{"formula": "low-density amorphous InGaZnO₄ (4.75 g/cm³)", "case": "Ga atom (bonded to 4 O; 3.51 Å from the defect) at interstitial H (charge -1; as H on metal; nearest metals Zn at 1.7 Å, In at 2.1 Å, Zn at 2.9 Å, In at 2.9 Å and Ga at 3.3 Å)", "xc": "HSE06 on r2SCAN geometries", "remark": "such values missed their lab check; a learned potential made the glass; usually not the lowest form at this charge", "nuclear quadrupole coupling constant C_Q of ⁷¹Ga [MHz]": 19.0}
{"formula": "wz-AlN with O impurities on 6.25% of anion lattice sites, compensated by vacancies on 2.08% of cation lattice sites", "case": "(0001) film at -3% biaxial strain, Al47N45O3 cell", "xc": "PBEsol", "remark": "not checked against measurements", "static dielectric tensor component ε_11 = ε_22 at constant strain (3 ∥ c)": 7.68, "static dielectric constant parallel to c at constant strain, ε_∥^S": 9.21}
{"formula": "the gas-phase dissociative ionization e⁻ + SnH3(OMe) → SnH2(OMe) + H⁺ + 2 e⁻", "xc": "CCSD(T)//ωB97X-D3(BJ)", "remark": "not checked against measurements", "minimum energy thermochemically required for the reaction at 0 K [eV]": 16.77}
{"formula": "bare Al(111) slab", "case": "Cl atom (in ClMoO2; bonded to Mo) of the adsorbed product of the step MoO2Cl2 → MoO2Cl* + Cl*, coverage 0.91 per nm²", "xc": "PBEsol ΔSCF on r2SCAN+rVV10 geometries", "remark": "its lab check passed, but had no case like this; not fully relaxed in its magnetic state; the product may have lower forms", "Cl 2p3/2 core-electron binding energy (CEBE) from E_F on a scale anchored to one measured line [eV]": 198.17}
{"formula": "ScOs2", "sg": "P63/mmc", "xc": "r2SCAN", "remark": "not checked against measurements", "spin-summed Fermi surface area [Å⁻²]": 28.4, "⟨v_F⟩ [×10⁵ m/s]": 3.71, "electronic density of states at the Fermi energy, N(E_F) [states/(eV atom)]": 0.882}
{"formula": "e + MoCl₄I → I + MoCl₄+ + 2e (dissociative ionization, gas phase)", "xc": "ωB97M-V//ωB97X-D3(BJ)", "remark": "not checked against measurements", "minimum energy thermochemically required for the reaction at 0 K [eV]": 9.32}
{"formula": "B1-phase AlN with Mg occupying 12.5% and Si occupying 12.5% of cation sites", "case": "stress-free, one quasi-random Al36Mg6Si6N48 cell", "xc": "HSE06 on r2SCAN+rVV10 geometries", "remark": "the same calculation in r2SCAN+rVV10 missed its lab check", "relative energy with respect to the wurtzite phase [meV per formula unit]": 296.3}
{"formula": "aqueous conversion of [Sb(OH)3] (trigonal pyramidal, singlet) to [Sb(OH)3(H2O)] (seesaw, singlet)", "case": "balanced by liquid water", "xc": "ωB97M-V/SMD//B3LYP-D4 with no outer waters", "remark": "not checked against measurements", "standard Gibbs free energy change at 25 °C [kJ/mol]": 10.8}
{"formula": "gaseous C22H49N3Si3 (SMILES C[Si](C)(C)N(C(=NC1CCCCC1)N([Si](C)(C)C)[Si](C)(C)C)C1CCCCC1)", "case": "from the crystal with space group P-1, 2 formula units per primitive cell", "xc": "rev-vdW-DF2", "permanent dipole moment [D]": 2.01, "lowest normal-mode frequency (harmonic) [cm-1]": 25, "average Si–N bond length [Å]": 1.783, "average Si–C bond length [Å]": 1.883}
{"formula": "β-MoB", "xc": "RPBE", "remark": "not checked against measurements", "ballistic conductance per unit area across the (001) plane [×10¹⁵ S/m²]": 1.22, "ballistic conductance per unit area across the (100) plane [×10¹⁵ S/m²]": 0.913, "ballistic conductance per unit area across the (010) plane [×10¹⁵ S/m²]": 0.974, "ballistic conductance per unit area across the (110) plane [×10¹⁵ S/m²]": 0.931, "ballistic conductance per unit area across the (101) plane [×10¹⁵ S/m²]": 1.05, "ballistic conductance per unit area across the (011) plane [×10¹⁵ S/m²]": 1.18}
{"formula": "reaction Ru(EtCp)2(g) + 1/2 Si2H6(g) → RuSi(s) + 2 cyclo[C(CHCH3)CHCHCHCH](g) + 5/2 H2(g)", "xc": "r2SCAN+rVV10//rev-vdW-DF2", "remark": "this method missed its lab check, putting depositions too far uphill", "electronic energy of reaction [eV]": 1.27, "Gibbs free energy change at 200 °C for gaseous reactants and products each at 1 bar [eV]": -1.17, "Gibbs free energy change at 300 °C for gaseous reactants and products each at 1 bar [eV]": -1.60, "Gibbs free energy change at 400 °C for gaseous reactants and products each at 1 bar [eV]": -2.03}
{"formula": "MnP-type NiSi", "sg": "Pnma", "case": "point defect Ag_Ni", "xc": "r2SCAN", "remark": "not checked against measurements", "Ω_rel [Å^3]": 9.3, "biaxial strain coefficient of the formation energy, (001) plane, tensile strain positive [meV/%]": -136, "formation energy change per unit tensile strain under [100] uniaxial stress [meV/%]": -39}
{"formula": "adsorbate-free cubic-phase TaN(100) with structural distortion", "case": "surface Ta atom (bonded to 5 N, and to S of the adsorbate; 0.6 Å below the adsorbate-free surface's top heavy atom) beside reacted SF6 (split into F2S (on Ta) and 4 × F (on Ta)), coverage 0.65 per nm²", "xc": "RPBE ΔSCF on r2SCAN+rVV10 geometries", "remark": "its lab check passed, but had no case like this; the thin slab distorts; the surface is metastable, as it has a lower form; the slab is probably too thin, so it may be 0.4 eV off; its calibration, in a metal, may not carry over; other products may be lower", "Ta 4f7/2 core-electron binding energy (CEBE) from E_F on a scale anchored to one measured line [eV]": 23.55}
{"formula": "the reaction Al(CH3)Br* → AlBr* + CH3* on Al-terminated Al3Ti(110)", "xc": "harmonic transition-state theory on RPBE//rev-vdW-DF2", "log10(k_f/s⁻¹) at 200 °C": 7.4, "log10(k_f/s⁻¹) at 300 °C": 8.3, "log10(k_f/s⁻¹) at 400 °C": 8.9, "log10 of the backward rate constant in site⁻¹ s⁻¹ at 300 °C and unit coverages": 11.3}
{"formula": "W(110) (clean surface)", "case": "reaction MoOCl4 → MoOCl3* + Cl* at a full inhibitor layer of bis(dimethylamino)dimethylsilane (bound by SiMe2(NMe2)2 → SiC4H12N* + C2H6N*; 1.3 per nm²), 1.48 nm² cell", "xc": "r2SCAN+rVV10", "remark": "not checked against measurements; other bonds change too", "reaction energy from the separated reactants to the adsorbed products [eV]": -5.40}
{"formula": "acetic acid adsorbed on hydroxylated β-Ga2O3(010), with 5.8 terminal OH and 5.8 bridging OH per nm²", "case": "coverage 0.73 per nm², intact", "xc": "ωB97M-V//r2SCAN+rVV10", "remark": "not checked against measurements", "adsorption energy E_ads (negative = exothermic) [eV]": -1.37}